Computed values

Compound & Space group & Method & avg. NN distance at the Hf site (7 neighbors) [Å] \\
\hline
HfTiMo2Si4 & Pm & r2SCAN & 2.686 \\